At the GGA-PBE level, ZrMo3Si4 (Pmm2, orthorhombic) shows a calculated band gap of 0.00 eV.

As measured, unstrained B (phase not stated) has a band gap of 1.53 eV (298 K). According to DFT-LDA, α-rhombohedral B (uniaxially strained by +0.75% along [1-100]) has a calculated band gap of 1.53 eV.

Measurements on unstrained LiTaO3 (R3c) find a band gap of 4.7 eV. At the GGA-PBE level, ferroelectric LiTaO3 (+2.4% biaxial strain parallel to (0001), zero out-of-plane strain) shows a calculated band gap of 3.62 eV.

Experimentally, Mg0.4Zn0.6O (alloy, wurtzite, P63mc) has an optical gap of 4.35 eV (film, 298 K, direct-gap plot, excitonic edge, barrier layer, optical transmittance). According to GGA-PBE, ordered Mg0.4Zn0.6O (I-4m2, tetragonal) (pressurized to 12 GPa) has a calculated band gap of 1.76 eV.